Computed values

| crystal | case | functional | remark | shift of the valence band edge on doping (aligned at the host's cores) [eV] | spectral weight kept by the valence band edge [%] | share of the valence band edge on Ge [%] |
|---|---|---|---|---|---|---|
| Zn2SnO4 (P4122), with 12.5% of Zn replaced by Ge (3.1 × 10^21 cm^-3) | periodic array of neutral dopants, site beside 4 O, at the undoped r2SCAN lattice, site symmetry 2, no spin-orbit coupling | DFT (r2SCAN) | not checked against measurements; another form is close in energy, and other methods may prefer it | -0.029 | 92 | 0.2 |